| Formula | System | Theory | Remark | Vertical level above valence band of amorphous InGa3Zn2O8 (charge -1 to -2) [eV] | Relaxation energy after the vertical transition (charge -1 to -2) [eV] | Vertical level above valence band of amorphous InGa3Zn2O8 (charge -2 to -1) [eV] | Relaxation energy after the vertical transition (charge -2 to -1) [eV] | Mass-weighted displacement ΔQ between the charge states (-1/-2) [amu^½ Å] |
|---|---|---|---|---|---|---|---|---|
| O interstitial near the amorphous Al2O3/amorphous InGa3Zn2O8 interface | within amorphous Al2O3, 2.9 Å off interface 2, attached to 2 O in charge state q = +2, to 3 Al in charge state q = -2 | HSE06 | one site in one model; a metastable level; the glass itself may hold the carrier; this method missed its lab check; includes rebonding | 3.73 | 1.54 | 0.71 | 1.48 | 5.2 |